(110) CuPtZr₄ surface (P4/mmm), 7.0 Å thick film / r²SCAN / surface energy: 1.8 J/m²
(100) Ga₄CuRh₃ surface (I4/mmm), 10.1 Å thick film / HSE (remark: doubtful: it includes the strain energy of another functional's geometry) / surface energy: 1.4 J/m²
Ti5Pd (P4/mmm), (110) surface, 8.2 Å film / r²SCAN / surface energy: 1.8 J/m²
(001) SnPt₈ surface (I4/mmm), 4.0 Å thick film / GGA-PBEsol / surface energy: 2.0 J/m²
(112̄0) aluminium diboride surface (P6/mmm), 6.0 Å thick film / GGA-PBEsol / surface energy: 2.4 J/m²
MgCN2 (R-3m), (10-10) surface, 7.5 Å film / r²SCAN / surface energy: 1.5 J/m²
Hf5MnRh4 (P4/mmm), (110) surface, 6.8 Å film / MACE-MPA-0 (machine-learned potential) / surface energy: 1.6 J/m²
Po (R-3m), (10-10) surface, 12.4 Å film / r²SCAN (remark: doubtful) / surface energy: 0.1 J/m²
(112̄0) LaCsTe₂ surface (R3̄m), 9.4 Å thick film / r²SCAN / surface energy: 0.4 J/m²
(110) Cd₂Ba surface (Imma), 6.6 Å thick film / PET-MAD-S 1.6 (machine-learned potential) / surface energy: 0.7 J/m²
(001) Zn₆Zr₅Y surface (Immm), 21.2 Å thick film / PET-MAD-S 1.6 (machine-learned potential) / surface energy: 1.8 J/m²
(101) Zn₂GeTe₄ surface (I4̄2m), 10.6 Å thick film / r2SCAN+SOC (remark: doubtful: it includes the strain energy of another functional's geometry) / surface energy: 0.3 J/m²
(100) CuIrB surface (Fdd2), 8.6 Å thick film / r2SCAN+SOC (remark: doubtful: it includes the strain energy of another functional's geometry) / surface energy: 2.1 J/m²
(110) AlIr₃V₂ surface (P4/mmm), 3.9 Å thick film / r²SCAN / surface energy: 2.9 J/m²
(100) Zn₂CdMg₂S₅ surface (I4̄m2), 7.8 Å thick film / r2SCAN+D3(BJ)-ATM / surface energy: 0.7 J/m²
(010) Hg₃SeTe₂ surface (Imm2), 20.3 Å thick film / PET-OMAD-S (machine-learned potential) / surface energy: 0.1 J/m²